Simulation summary

r2SCAN predicts that Cr3PtAu4 in No. 10 (+1.2% axial strain in the [100] direction) has a DOS near EF (about ±0.4 eV) of 0.521 states/eV per atom, a max. atomic spin moment ms of 3.834 Bohr magnetons, a strain energy Es of 0.834 meV per atom and a σ_uniaxial (tensile > 0) of 1.654 GPa. r2SCAN predicts that Ni8As2P in C2/m (+0.8% biaxial strain in the (001) plane) has a DOS near EF (about ±0.4 eV) of 0.539 states/eV per atom, a strain energy Es of 0.969 meV per atom and a half-trace of the in-plane stress tensor (compression negative) of 1.710 GPa. LDA gives ScMn2Al5 in No. 139 a DOS near EF (about ±0.4 eV) of 0.477 states/eV per atom and a max. atomic spin moment ms of 2.250 Bohr magnetons. r²SCAN+rVV10 gives V3Ni2 in C2/c a DOS near EF (about ±0.4 eV) of 1.142 states/eV per atom. r²SCAN+rVV10 predicts that Ge3Sc2Se3Te3 in No. 160 (under an applied pressure of 4 GPa) has a DOS near EF (about ±0.4 eV) of 0.216 states/eV per atom. rev-vdW-DF2 predicts that Ti2Se3Te in No. 187 (+1.2% axial strain in the [0001] direction) has a DOS near EF (about ±0.4 eV) of 0.676 states/eV per atom, a strain energy Es of 0.224 meV per atom and a σ_uniaxial (tensile > 0) of 0.417 GPa. PBEsol predicts that Sr4Ni3PdIn4 in No. 6 (under biaxial strain of -1% in the (010) plane) has a DOS near EF (about ±0.4 eV) of 0.628 states/eV per atom and a half-trace of the in-plane stress tensor (compression negative) of -0.789 GPa. PBEsol+SOC gives NpAlGa in No. 156 a DOS near EF (about ±0.4 eV) of 1.359 states/eV per atom, a max. atomic spin moment ms of 3.143 Bohr magnetons, a largest orbital moment magnitude on any atom of 2.470 Bohr magnetons and an E − E(P6/mmm order, 20% unlike pairs) of -3.788 meV per atom. PBEsol gives Fe2GaC in No. 187 (under biaxial strain of -1% in the (10-10) plane) a DOS near EF (about ±0.4 eV) of 0.671 states/eV per atom, a max. atomic spin moment ms of 1.201 Bohr magnetons, a strain energy Es of 1.740 meV per atom and a half-trace of the in-plane stress tensor (compression negative) of -3.005 GPa. r2SCAN predicts that SnTiSe4 in No. 5 has a DOS near EF (about ±0.4 eV) of 0.233 states/eV per atom. PBEsol predicts that Mn3Pd5 in No. 123 (ferromagnetic) has a DOS near EF (about ±0.4 eV) of 0.621 states/eV per atom, a spin polarization ratio near the Fermi energy of 1.42 % and a max. atomic spin moment ms of 3.819 Bohr magnetons. Experimentally, Mn3Pd5 (orthorhombic, Cmmm) has an ordered moment of 4.2 μB (powder, for Mn, one of two inequivalent Mn sites, neutron diffraction). vdW-DF gives Y5ScSb6 in C2/m a DOS near EF (about ±0.4 eV) of 0.159 states/eV per atom.